r2SCAN+rVV10 predicts that the (102) surface of LaCuBi2 [P4/nmm] has a specific surface energy of 0.87 J/m^2.
r²SCAN gives TlVO3 [Pnma] a B0 of 14 GPa.
r2SCAN+D4 predicts that Ti2Sb3S4 [P-1] has a B0 of 26 GPa.
r2SCAN+rVV10 predicts that CsHf6Te2 [I4/mmm] has a shear modulus of elasticity of 41 GPa and an elastic modulus (E) of 102 GPa.
r2SCANh gives BeThN2 [Pnma] a volume per atom of 12.8 Å^3/atom.
r²SCAN gives Y2Mg10CuSi [P4/nmm] a shear modulus of elasticity of 23 GPa and an elastic modulus (E) of 59 GPa.
r2SCAN+rVV10 predicts that Sr3PbSe4 [I-43m] has a density ρ of 5.40 g/cm3, an energy relative to competing phases of 10 meV per atom and a cohesive energy of 4.41 eV atom⁻¹.
r²SCAN gives YPtGe [Pnma] a B0 of 131 GPa.